Calculated properties

- rhombohedral NiLaO3 (11-20) surface, film thickness 8.1 Å: PET-OMat-S (machine-learned potential) γ_surf 0.96 J m-2
- In3RhCa2 (P6_3/mmc): LDA electronic density of states near the Fermi level (within about 0.4 eV) 0.520 states/eV per atom
- ScIn2N3 (P3m1), (11-20) surface, 3.5 Å film: AM05 computed Eg 1.61 eV
- AlSc4YN6 (P3m1), Y_Al^0, 48-atom supercell: r²SCAN+D3(BJ)-ATM computed largest gap near EF 0.342 eV, computed energy of the lowest unoccupied state relative to the highest occupied state 0.342 eV
- MgSiPAs (Cc): HSE06 a 8.230 Å, unit-cell parameter b 8.232 Å, lattice parameter c 6.590 Å, volumetric mass density 2.979 g/cc, average nearest-neighbor distance 2.350 Å, lattice parameter β (conventional cell) 127.8 °
- PtSrO3 (110) surface (Cmcm), film thickness 9.2 Å: PBEsol E_vac − EF 4.48 eV
- Cd4Mg2TeSe5 (P1): HSE06 V/N 29.1 Å³/atom
- ZnSnTe2 (Pmmn): rev-vdW-DF2 (remark: doubtful: the k-mesh, or the interpolation on it, may be too coarse) R(589 nm) 55.33 %, n(589 nm) 3.193, 589 nm extinction coefficient 3.318
- Ge5Si (001) surface (P2_1), slab thickness 11.8 Å, H-passivated: HSE12 electron affinity (EA) 3.44 eV
- Fe9Ta2Sc (C2/m), Nb_Ta, 1 of 6 replaced: r²SCAN electronic density of states near the Fermi level (within about 0.4 eV) 0.631 states/eV per atom, spin polarisation near the Fermi level -4.85 %, net spin magnetic moment per cell 52.01 μB, largest local magnetic moment (spin contribution) 2.472 μB
- magnesium orthogermanate (R-3), v_Mg^0 (site 1 of 2), 42-atom supercell: PBEsol+SOC net spin magnetic moment per cell 2 μB, largest local magnetic moment (spin contribution) 0.465 μB, maximum absolute local orbital moment 0.005 μB
- SbAt3 (R-3), sheet, 3 layers: r²SCAN+D3(BJ) electron affinity (EA) 3.96 eV